DFT results

Calculations on sodium indium gallium oxide (Na3In2GaO6) (P-31m, No. 162) (+1% [0001] uniaxial strain) with HSE06 yield a computed band gap of 3.73 eV.

Calculations on CdBaOSe (P63mc, No. 186) (ε_biax = +0.75% in the (0001) plane) with r²SCAN yield a computed band gap of 2.08 eV.

Calculations on Sn2SiS2Se4 (P3m1, No. 156) (lattice fixed to that of Sn2GeS2Se4) with HISS yield a computed band gap of 1.17 eV.

With HSE06, we obtain for BaO3 (Aea2) (at 5 GPa) a computed band gap of 4.77 eV.

With LAK, we obtain for BaAg2SnS2Se2 (C2) a computed band gap of 0.94 eV.

Calculations on copper zinc chloride (Cu2ZnCl4) (P-42m, No. 111) with HSE06 yield a computed band gap of 3.12 eV.

Calculations on ZrTi2Ru3 intermetallic (P4/mmm, No. 123) with HSE06 yield a computed band gap of 0.00 eV.

Calculations on SrO2 (Immm) (+2% uniaxial strain along [100]) with PBEsol yield a computed band gap of 2.08 eV.

Calculations on AgCu2PS4 (Pmn21) (-0.8% biaxial strain in the (001) plane) with r²SCAN yield a computed band gap of 1.54 eV.

Calculations on cobalt nickel silicide (Co3NiSi8) (Pm-3m, No. 221) with PBEsol+DMFT yield a computed band gap of 0.00 eV.

Calculations on WMo8 intermetallic (I4/mmm, No. 139) (ε_biax = +1.2% in the (100) plane) with HSE06 yield a computed band gap of 0.00 eV.

Calculations on bismuth scandium aluminum oxide (Bi2ScAlO6) (R3, No. 146) with PBEsol0 yield a computed band gap of 4.74 eV.

Calculations on CsO (cesium peroxide) (Immm, No. 71) with HSE06@PBE yield a computed band gap of 3.44 eV.

With r2SCAN+SOC, we obtain for Ba2SrLa3Ca6 (I4mm) a computed band gap of 0.00 eV.

Calculations on antiperovskite SnSr3O (Pm-3m, No. 221) with SCAN yield a computed band gap of 0.00 eV.

With HSE06, we obtain for magnesium silicide (Mg3Si2) (P4/mbm, No. 127) a computed band gap of 0.00 eV.